(10-10) DyMn6Sn6 surface (P6/mmm), DyMn2Sn2 termination above 2 Sn and, on the other side, 2 Sn termination above 4 Mn / r2SCAN meta-GGA / average surface formation energy 0.93 J/m² / directionally averaged mean tensile surface stress f 0.7 N/m
(001) ErMn2Si2 surface (I4/mmm), Er termination above Si and, on the other side, Si termination above 2 Mn / r2SCAN meta-GGA / average surface formation energy 1.99 J/m² / directionally averaged mean tensile surface stress f -0.2 N/m
Li13Sn5 (P-3m1), (0001) surface, ending in Li over Li and Sn and, on the other side, ending in Li over Sn, Li and Li / r2SCAN meta-GGA / average surface formation energy 0.51 J/m² / directionally averaged mean tensile surface stress f 0.0 N/m
(10-10) SrAg5 surface (P6/mmm), half a layer of Ag termination above 2 Ag and, on the other side, half a layer of Ag termination above SrAg / r2SCAN meta-GGA / average surface formation energy 0.87 J/m² / directionally averaged mean tensile surface stress f 0.5 N/m
Zr6O (P-31m), (0001) surface, ending in O over 3 Zr and, on the other side, ending in 3 Zr over 3 Zr / r2SCAN meta-GGA / average surface formation energy 1.67 J/m² / directionally averaged mean tensile surface stress f 0.9 N/m
Y3Mg2RhIr2In (Amm2), (011) surface, ending in In over YMgRh and, on the other side, ending in Ir over Y / r2SCAN meta-GGA / average surface formation energy 1.32 J/m² / directionally averaged mean tensile surface stress f 1.1 N/m
(100) Sc2Mg2AgAu2Zn surface (P-4m2), ScMgAgAu termination above ScMgAuZn and, on the other side, ScMgAuZn termination above ScMgAgAu / r2SCAN meta-GGA / average surface formation energy 1.18 J/m² / directionally averaged mean tensile surface stress f 1.0 N/m
(001) Sc4HfAg3 surface (P4/mmm), Ag termination above Sc, Ag and Sc and, on the other side, Sc termination above Hf / r2SCAN meta-GGA / average surface formation energy 1.25 J/m² / directionally averaged mean tensile surface stress f 1.0 N/m
(101) Mg6CrVO8 surface (P4/mmm), MgCrO2 termination above Mg2O2 and, on the other side, Mg2O2 termination above MgVO2 / r2SCAN meta-GGA / average surface formation energy 1.52 J/m² / directionally averaged mean tensile surface stress f 2.6 N/m
Cu3O2(AsF6) (C2/m), (001) facet, O termination above 3 Cu and, on the other side, F termination above 2 F / r2SCAN+rVV10 / average surface formation energy 0.25 J/m² / directionally averaged mean tensile surface stress f 0.1 N/m
(001) Pd3Bi surface (Pmma), PdBi termination above 4 Pd and, on the other side, 2 Pd termination above Pd2Bi2 / r2SCAN meta-GGA / average surface formation energy 0.95 J/m² / directionally averaged mean tensile surface stress f 1.7 N/m
(101) DyZn2 surface (Imma), Dy termination above Dy and, on the other side, 2 Zn termination above 2 Zn / r2SCAN meta-GGA / average surface formation energy 1.48 J/m² / directionally averaged mean tensile surface stress f 0.2 N/m
(001) Y4TiO4Se4 surface (C2/m), Se termination above Ti and, on the other side, O termination above 2 Y / r2SCAN meta-GGA / average surface formation energy 0.65 J/m² / energy of occupied surface states above the valence band maximum 0.24 eV / directionally averaged mean tensile surface stress f 0.7 N/m
(100) La2Au surface (Pnma), La termination above Au and, on the other side, 2 La termination above La / r2SCAN meta-GGA / average surface formation energy 0.94 J/m² / directionally averaged mean tensile surface stress f 1.1 N/m
(101) Cu3MnS4 surface (I-42m), S termination above Cu, S and Mn and, on the other side, Cu termination above S, Cu, S and Mn / r2SCAN meta-GGA / average surface formation energy 0.58 J/m² / directionally averaged mean tensile surface stress f 0.1 N/m
(0001) SnV2O6 surface (P-31m), 3 O termination above 2 V and, on the other side, Sn termination above 3 O / r2SCAN meta-GGA / average surface formation energy 0.74 J/m² / directionally averaged mean tensile surface stress f -1.0 N/m
DyCoC (P42/mmc), (101) surface, ending in Dy over CoC2 and, on the other side, ending in Co over Dy / r2SCAN meta-GGA / average surface formation energy 1.95 J/m² / directionally averaged mean tensile surface stress f 1.2 N/m
Ce2Mo2C3 (C2/m), (100) surface, ending in Ce over Mo and, on the other side, ending in C over Ce / r2SCAN meta-GGA / average surface formation energy 2.09 J/m² / directionally averaged mean tensile surface stress f 0.3 N/m
Sc4MgPd5 (P4/mmm), (100) surface, ending in Sc4Mg over 5 Pd and, on the other side, ending in 5 Pd over Sc4Mg / r2SCAN meta-GGA / average surface formation energy 1.72 J/m² / directionally averaged mean tensile surface stress f 1.0 N/m
(001) Ni4PdAlP surface (P4/mmm), PdAl termination above 2 Ni and, on the other side, 2 Ni termination above P / r2SCAN meta-GGA / average surface formation energy 2.00 J/m² / directionally averaged mean tensile surface stress f 2.3 N/m
(100) Ca6NbO8 surface (Fm-3m), Ca2NbO4 termination above O and, on the other side, O termination above Ca4O2 / r2SCAN meta-GGA / average surface formation energy 0.81 J/m² / directionally averaged mean tensile surface stress f 1.9 N/m
(100) L21 Ni2ZnGe surface, 2 Ni termination above ZnGe and, on the other side, ZnGe termination above 2 Ni / r2SCAN meta-GGA / average surface formation energy 1.78 J/m² / directionally averaged mean tensile surface stress f 2.0 N/m
La4AsSe3 (I4/mmm), (101) surface, ending in LaSe over LaSe and LaAs and, on the other side, ending in LaSe over LaAs / r2SCAN+rVV10 / average surface formation energy 1.02 J/m² / directionally averaged mean tensile surface stress f 0.8 N/m
(11-21) LaPt3Al2 surface (P6/mmm), LaPt2Al2 termination above Pt and, on the other side, Pt termination above LaPt2Al2 / r2SCAN meta-GGA / average surface formation energy 1.42 J/m² / directionally averaged mean tensile surface stress f 1.8 N/m